Formula & Symmetry & Case & Theory & Remark & Result \\
\hline
NbF$_5$ + Ga(CH$_3$)$_3$ → Nb(CH$_3$)F$_4$ + Ga(CH$_3$)$_2$F (gas-phase ligand exchange) & - & - & PW6B95-D3(BJ)//ωB97X-D3(BJ) & not checked against measurements & molar reaction enthalpy Δ$_r$H at T = 298 K 23.1 kJ mol⁻¹ \\
SnSSe/HfSe$_2$ van der Waals bilayer in AbC AbC stacking, upper SnSSe layer with S facing HfSe$_2$, Se facing vacuum and Sn in between & - & sites labeled bottom to top, uppercase for anions and lowercase for cations, strained to the same lattice parameter & optB86b-vdW & not checked against measurements & change in electrostatic potential from the bottom vacuum to the top vacuum 196.1 mV; rigid-layer shear (C) mode frequency 17.5 cm-1; wavenumber of the rigid-layer breathing mode 29.2 cm-1 \\
beta-Ga$_2$O$_3$ & - & complex formed by an O-site vacancy and N replacing O (V$_{\mathrm{O}}$–N$_{\mathrm{O}}$), O sites: CN = 4 to Ga, d$_{avg}$ = 2.01 Å, and CN = 3 to Ga, d$_{avg}$ = 1.87 Å, M = 1 μB (q = 0), 0 μB (q = -1), metastable at q = 0 & DD-r2SCAN + one-dimensional multiphonon theory with HSE06 coupling & one charge is never the lowest (negative U); such values missed their lab check badly, and real capture can be far faster & σ$_n$(T = 300 K) for direct multiphonon capture of an electron at a defect of charge 0 1.8e-15 cm² \\
first transition state for oxidising the Ga-As bond of the cluster Ga(OH)$_2$(H$_2$O)-AsH$_2$ (modelling GaAs) with H$_2$O$_2$ in water & - & 6 further explicit waters, etchant at 1 mol/L, multistep oxidation; at this point: Ga-O forms, Ga-O breaks and 2 H transfers & ωB97M-V/SMD//B3LYP-D4 & - & WBI of the Ga–As bond to the leaving group 0.94; q$_{IAO}$(central Ga) 1.00 e; IAO-derived partial atomic charge on the As being displaced -0.15 e; Wiberg bond order (WBO) of the forming gallium–oxygen bond 0.46 \\
SiO$_2$ & P4$_2$/mnm & cleavage along the (100) plane, rutile-type, interlayer spacing 0.47 Å at the cleavage plane, O as the top layer of each surface & PBEsol on rescaled r2SCAN geometries & not checked against measurements & relaxed work of separation W$_{sep}$ in the 1×1 surface cell (both surfaces combined) 2.61 J/m2; rigid W$_{sep}$ (both faces together, unrelaxed) 4.53 J/m2; σ$_{max}$ of the rigid traction–separation curve (estimated at the r²SCAN peak position) 41.1 GPa \\
the reaction Mo(NH2)(PF3)5* → Mo(PF3)5* + NH2* on Mo/N-terminated β-Mo2N(001) & - & - & rev-vdW-DF2 & further bonds break past the saddle & Mo-N bond length in the transition state (breaking bond) 2.81 Å; modulus of the imaginary harmonic frequency of the transition structure on a rigid slab 221 cm-1; Bader charge on the adsorbate in the transition state (net) -0.99 e; zero-point energy correction to the forward activation energy -0.03 eV \\
clean Si(111)-2×2 with adatoms & - & reaction GeH3C4H9(g) → GeH2C4H9* + H* (dissociative adsorption; GeH2C4H9 goes to the Si adatom and H to the Si rest atom) at an adatom and the nearest rest atom (bare Si and bare Si), 1.54 nm² cell & r2SCAN+rVV10 & this method missed its lab check on barriers; a barrierless path may exist; a lower path may exist & activation energy from the adsorbed state 0.77 eV; ΔE$_{TS}$ with reactants at infinite separation as reference 0.23 eV; reverse barrier 2.44 eV; overall barrier height, largest energy difference between any state and a later, higher one 0.77 eV \\
amorphous In-Zn mixed oxide with a molar In-to-Zn ratio of 2:1 & - & Zn atom (bonded to 4 O at 1.90 to 2.00 Å), pristine structure from quench run 3 & LAK on r2SCAN geometries & such values missed their lab check; a learned potential made the glass & ⁶⁷Zn quadrupole coupling constant (C_Q) 22.0 MHz \\
W & Pm-3n & C migration by the interstitial mechanism, under 1 bar each of CH4 and H2, as if the solution stayed dilute and no compound formed & PBEsol + harmonic transition-state theory on rescaled r2SCAN geometries and vibrations & the same calculation in r2SCAN missed its lab check on diffusivities & base-10 logarithm of the permeability in atoms per meter per second at 100 °C -19.4; base-10 logarithm of the permeability in atoms per meter per second at 400 °C 1.7; base-10 logarithm of the permeability in atoms per meter per second at 800 °C 11.7 \\
In-Ga-Zn oxide (amorphous, 1:3:2 metal atomic ratio) & - & O atom (of a hydroxyl; neighbours Zn at 2.08 Å (which has 4 O), Zn at 2.08 Å (4 O), In at 2.17 Å (6 O); H at 0.987 Å; 0.99 Å from the defect) at interstitial H (charge +1; as a hydroxyl; nearest metals Zn at 2.5 Å, Zn at 2.5 Å, In at 2.6 Å, In at 2.7 Å and In at 2.8 Å) & HSE06 on r2SCAN geometries & such values missed their lab check; a learned potential made the glass & C_Q(¹⁷O) -5.09 MHz; EFG asymmetry parameter η 0.24 \\
the reaction SiH3N(CH3)2* → SiH2N(CH3)2* + H* on Si-terminated tetragonal MoSi2(112) precovered with 16.9 Si per nm² & - & 1.24 nm² cell & harmonic transition-state theory on r2SCAN+rVV10//rev-vdW-DF2 & the same calculation in rev-vdW-DF2 missed its lab check on clean surfaces' barriers; the surface itself rearranges; the layer has a lower arrangement that the search missed; the layer rearranges into a lower form than its reference; may be too fast, as any rise to the separated fragments isn't counted & log10 k$_{fwd}$ (s⁻¹) at 200 °C 1.0; log10 k$_{fwd}$ (s⁻¹) at 300 °C 2.9; log10 k$_{fwd}$ (s⁻¹) at 400 °C 4.2 \\
otherwise hydrogen-terminated Ge(110) surface & - & reaction I* + H* → HI(g) (recombinative desorption) at two bonded surface atoms (Ge-I and Ge-H), A = 1.36 nm² per surface cell & HSE06-D3(BJ)//r2SCAN+rVV10 with a ωB97M-V cluster correction & r2SCAN+rVV10 missed its lab check on barriers & barrier height 2.12 eV; reverse activation energy from the adsorbed products 0.09 eV; maximum uphill energy along the full pathway through desorption, from any state to any later one 2.52 eV \\
amorphous Ga-Zn mixed oxide with a molar Ga-to-Zn ratio of 1:1 & - & O atom (bonded to 1 Ga and 2 Zn; 3.90 Å from the defect) at interstitial H (charge +1; as a hydroxyl; nearest metals Zn at 2.3 Å, Zn at 2.4 Å, Zn at 2.4 Å, Zn at 2.6 Å and Ga at 3.6 Å) & r2SCAN & such values missed their lab check; a learned potential made the glass & C_Q(¹⁷O) 4.73 MHz; EFG asymmetry parameter η 0.65 \\
substitutional N at the O site in low-density amorphous InGaZnO$_4$ (ρ = 4.75 g/cm³) & - & - & r2SCAN & a learned potential made the glass; not checked against measurements, and a related check on crystals missed & standard deviation among sites of the thermodynamic charge transition level (+1/-1) 0.20 eV \\
reaction Rh(acac)(CO)2* → Rh(acac)(CO)* + CO* on Rh(111) precovered with 7.6 CO per nm² & - & 1.57 nm² cell, acac: acetylacetonate & optB88-vdW//rev-vdW-DF2 & the same calculation in rev-vdW-DF2 missed its lab check on clean surfaces' barriers & forward activation barrier from the adsorbed reactant 0.32 eV; transition-state energy referenced to the vapor-phase reactant -2.23 eV; change in apparent activation energy relative to the clean surface, both measured from the gas phase 0.80 eV \\
wurtzite GaN & P6$_3$mc & complex formed by a Ga-site vacancy and S replacing N (V$_{\mathrm{Ga}}$–S$_{\mathrm{N}}$), charge 0, spin 1, about C1 symmetry, nucleus: Ga with 4 N at 1.93 to 1.97 Å, 1.93 Å from the atom with the most spin & DD-PBE0 on HSE06 geometries & - & ⁶⁹Ga quadrupolar coupling constant C$_Q$ 16.6 MHz; site spin magnetisation (Voronoi-cell integration) -0.005 electrons \\